{"compound": "Ce4O4S3", "space_group": "Pbam", "system": "at 300 K", "method": "DFT (r2SCAN)", "lattice thermal conductivity along the a axis within a single 100 nm grain [W m-1 K-1]": 1.4, "b-axis lattice thermal conductivity of a single 100 nm grain [W m-1 K-1]": 1.1, "intragranular κ_lat along the c axis (grain size 100 nm) [W m-1 K-1]": 2.1}